DFT results

r2SCAN molecular dynamics gives the recoil ejection of OH from the surface of rearranged form of bare monoclinic HfO2(001), then modified (added HCl: 0.9 per nm²) (single trajectory, recoil energy 7.646 eV, whole OH group kicked along the outward surface normal, 2 O–Hf bonds to the surface, group's O atom 0.94 Å below the topmost atom, 1.06 nm² cell, 0 K) a peak force opposing OH ejection of 4.04 eV/Å, an outward normal displacement Δz of OH at the force maximum of 0.71 Å, a polar ejection angle θ of OH at the moment of escape of 28 °, a lateral kinetic energy of OH as it clears the surface of 0.18 eV, a rotational and vibrational kinetic energy of OH on leaving the surface of 0.12 eV and a slab kinetic energy as OH clears the surface of 0.36 eV.